Calculated properties

With r²SCAN+D4, we obtain for the (010) surface of In5N2P3 in Cm (5.8 Å film) a computed smallest direct gap of 1.006 eV.